* Zn + Xe system (two neutral atoms in free space), pair energy minus the sum of the isolated-atom energies, lowest state found: scalar-relativistic ωB97M-V (remark: not checked against measurements) interaction energy (0.7 Å apart) 769.7 eV, interaction energy (0.8 Å apart) 467.7 eV, interaction energy (0.9 Å apart) 285.9 eV, interaction energy (1 Å apart) 178.4 eV, interaction energy (1.1 Å apart) 114.8 eV, interaction energy (1.2 Å apart) 76.06 eV
* N + Fe system (two neutral atoms in free space), pair energy minus the sum of the isolated-atom energies, lowest state found: scalar-relativistic ωB97M-V (remark: not checked against measurements) interaction energy (0.125 Å apart) 8954.8 eV, interaction energy (0.15 Å apart) 6510.2 eV, interaction energy (0.2 Å apart) 3714.3 eV, interaction energy (0.25 Å apart) 2287.7 eV, interaction energy (0.3 Å apart) 1504.9 eV, interaction energy (0.35 Å apart) 1044.1 eV
* Ga + Lu system (two neutral atoms in free space), pair energy minus the sum of the isolated-atom energies, lowest state found: scalar-relativistic PBE0 (remark: not checked against measurements) interaction energy (2.4 Å apart) -1.259 eV
* O + Na system (two neutral atoms in free space), pair energy minus the sum of the isolated-atom energies, lowest state found: scalar-relativistic ωB97M-V (remark: not checked against measurements) interaction energy (0.3 Å apart) 945.9 eV, interaction energy (0.35 Å apart) 656.5 eV, interaction energy (0.4 Å apart) 462.8 eV, interaction energy (0.45 Å apart) 330.9 eV, interaction energy (0.5 Å apart) 239.7 eV, interaction energy (0.6 Å apart) 131.2 eV